When monoclinic Y₄Co₄Ga intermetallic [C2/m] is calculated with r2SCAN meta-GGA, the plasma frequency is 2.82 eV, the √⟨v_F²⟩ is 3.13 ×10⁵ m/s, the ρλ is 20.9 ×10⁻¹⁶ Ω m², the lowest free-carrier plasma energy is 2.25 eV, the maximum Drude plasma frequency is 3.65 eV and the product of resistivity and electron mean free path along the most favourable axis is 13.7 ×10⁻¹⁶ Ω m². When tetragonal yttrium niobium iridium silicide Y₂NbIr₄Si₃ [P-4m2] is calculated with r2SCAN meta-GGA, the plasma frequency is 2.40 eV, the √⟨v_F²⟩ is 2.65 ×10⁵ m/s, the ρλ is 25.7 ×10⁻¹⁶ Ω m², the lowest free-carrier plasma energy is 1.65 eV, the maximum Drude plasma frequency is 2.70 eV and the product of resistivity and electron mean free path along the most favourable axis is 20.9 ×10⁻¹⁶ Ω m².